When the reaction HCOOH* → HCO* + OH* on Ru(0001) precovered with 9.8 O per nm² (1.02 nm² cell) is calculated with r2SCAN+rVV10//rev-vdW-DF2 (remark: the same calculation in rev-vdW-DF2 missed its lab check on clean surfaces' barriers; the barrier may be too high, as the path starts above the reactants' lowest state; the layer rearranges into a higher form than its reference, and a lower one may exist; any barrier to entering the layer is left out), the saddle-point energy with respect to the gaseous reactant is -0.30 eV.
When the reaction Ir(CH2CHCH2)(CO)3* → Ir(CH2CCH2)(CO)3* + H* on Ir(211) precovered with 7.7 NH per nm² (1.82 nm² cell) is calculated with rev-vdW-DF2 (remark: this method missed its lab check on clean surfaces' barriers; the barrier may be far too high, as the path may not begin at the reactant's lowest pose), the saddle-point energy with respect to the gaseous reactant is -2.49 eV and the ΔE_TS relative to the clean surface (gas-phase reference for both) is 1.45 eV.
When HCOOH* → HCOO* + H* on Mo(110) precovered with 3.6 PF3/nm² (A = 1.12 nm²) is calculated with optB88-vdW//rev-vdW-DF2 (remark: the same calculation in rev-vdW-DF2 missed its lab check on clean surfaces' barriers; any barrier to entering the layer is left out), the saddle-point energy with respect to the gaseous reactant is -1.10 eV.
We ran r2SCAN+rVV10//rev-vdW-DF2 on RhF6* → RhF5* + F* on Rh(111) precovered with 5.0 C2H5/nm² (A = 1.01 nm²) (remark: the same calculation in rev-vdW-DF2 missed its lab check on clean surfaces' barriers; any barrier to entering the layer is left out; the slab's lower magnetic state isn't used) and found that its saddle-point energy with respect to the gaseous reactant is -4.49 eV.
When the decomposition of adsorbed Al(CH3)2Cl to adsorbed Al(CH3)Cl and CH3 over Al/Ni-terminated NiAl(110) with 22.4 preadsorbed nickel atoms per square nanometer (A = 0.94 nm²) is calculated with r2SCAN+rVV10//rev-vdW-DF2 (remark: the same calculation in rev-vdW-DF2 missed its lab check on clean surfaces' barriers; the surface itself rearranges; may include the slab's own magnetism), the saddle-point energy with respect to the gaseous reactant is -2.58 eV and the ΔE_TS relative to the clean surface (gas-phase reference for both) is -1.56 eV.